With HSE06, we obtain for zinc-blende mercury(II) selenide(110) (8.9 Å thick layer) a calculated min. direct gap of 1.266 eV. In experiments on bulk HgSe (F-43m), the band gap is 0.0 eV (zero-gap material).

With PET-MAD-S 1.6 (machine-learned potential), we obtain for neutral V_Ge in cubic PbGe [#216] (32-atom simulation cell, Ge-rich chemical potentials) a defect formation energy of 0.5 eV.

Calculations on P substituting for S (site 2 of 3) in NbWS3Se [P3m1] (1 in 12) with optB88-vdW (remark: doubtful) yield a density of states within about 0.4 eV of the Fermi energy of 0.480 states/eV per atom.

With r2SCAN, we obtain for a (100) film of RuP (ruthenium monophosphide) (approximately 8 Å thick, with As on the outermost P sites) a density of states within about 0.2 eV of the Fermi energy of 0.716 states/eV per atom.